formula & space group & case & method & remark & result \\
\hline
AgCu & P4/nmm, No. 129 & (110) face, 7.9 Å thin film & rev-vdW-DF2 & doubtful: the k-mesh, or the interpolation on it, may be too coarse & density of states N(E) averaged over approximately E$_{F}$ ± 0.2 eV 0.349 states/eV per atom \\
C54 TiSi$_{2}$ & - & (001) face, 8.5 Å thin film & DFT (PBEsol) & - & density of states N(E) averaged over approximately E$_{F}$ ± 0.2 eV 0.771 states/eV per atom \\
TiMoN$_{2}$ & P-3m1, No. 164 & (10-10) face, 9.8 Å thin film & DFT-LDA & - & density of states N(E) averaged over approximately E$_{F}$ ± 0.2 eV 0.438 states/eV per atom \\
FeSn$_{2}$ & I4/mcm, No. 140 & (101) face, 6.1 Å thin film & DFT-LDA & not the ground state & density of states N(E) averaged over approximately E$_{F}$ ± 0.2 eV 0.860 states/eV per atom; degree of spin polarisation around E$_{F}$ -34.29 %; max. atomic spin moment m$_{s}$ 1.933 μ_B \\
Ru$_{2}$PtNi & Cm, No. 8 & (010) face, 4.0 Å thin film & DFT (PBE) & - & density of states N(E) averaged over approximately E$_{F}$ ± 0.2 eV 1.694 states/eV per atom \\
ThCr2Si2-type SrCo2P2 & I4/mmm & - & DFT (PBE) & - & density of states N(E) averaged over approximately E$_{F}$ ± 0.2 eV 0.691 states/eV per atom; degree of spin polarisation around E$_{F}$ 31.65 %; max. atomic spin moment m$_{s}$ 0.329 μ_B \\
Ni & Fm-3m, No. 225 & (111) face, 6.0 Å thin film & DFT (PBE) & - & density of states N(E) averaged over approximately E$_{F}$ ± 0.2 eV 1.797 states/eV per atom; degree of spin polarisation around E$_{F}$ -82.04 %; max. atomic spin moment m$_{s}$ 0.719 μ_B \\
BaCu2As2 & I4/mmm & - & DFT (PBEsol) & - & density of states N(E) averaged over approximately E$_{F}$ ± 0.2 eV 0.458 states/eV per atom \\
LiTiO$_{2}$ & I4$_{1}$/amd, No. 141 & (001) face, 8.4 Å thin film & DFT (PBEsol) & - & density of states N(E) averaged over approximately E$_{F}$ ± 0.2 eV 0.233 states/eV per atom \\
fcc Sc & - & - & DFT (PBEsol) & - & density of states N(E) averaged over approximately E$_{F}$ ± 0.2 eV 2.029 states/eV per atom; average electron speed at the Fermi level 2.584 10⁵ m/s \\
MnFe$_{2}$Co$_{2}$ & Immm, No. 71 & (001) face, 12.3 Å thin film & DFT (PBEsol) & doubtful & density of states N(E) averaged over approximately E$_{F}$ ± 0.2 eV 1.400 states/eV per atom; degree of spin polarisation around E$_{F}$ -31.01 %; max. atomic spin moment m$_{s}$ 1.811 μ_B \\
B1 HfN & - & - & DFT (PBE) & - & density of states N(E) averaged over approximately E$_{F}$ ± 0.2 eV 0.311 states/eV per atom; average electron speed at the Fermi level 10.71 10⁵ m/s \\